When Rb2NaTiF6 (rubidium sodium titanium fluoride) (space group Immm) is calculated with r2SCAN+U, the effective mass of electrons along the crystallographic a axis is 16 m_0 and the effective mass of electrons along the crystallographic b axis is 27 m_0.